[Hg(C₃H₄N₂)(OH)(H₂O)]⁺(aq), T-shaped, singlet, ligand bound by 1 ring N, protonated at ring N; ligand, in any protonation state: pyrazole | B3LYP-D4/C-PCM with no outer waters | distance from the Hg center to the ligand's coordinated ring nitrogen 2.063 Å | Hg–OH distance 1.995 Å | d(Hg–OH2) 2.687 Å